First-principles data

According to DFT-r2SCAN, MgNa6F8 (Fm-3m, cubic) has an energy above hull (E_hull) of 9 meV per atom, a cohesive energy per atom of 4.14 eV per atom and a density of 2.73 g/cm^3. According to DFT-r2SCAN, Ga4InPt (P21/m, monoclinic) has a density of states at the Fermi level of 0.30 per eV per atom.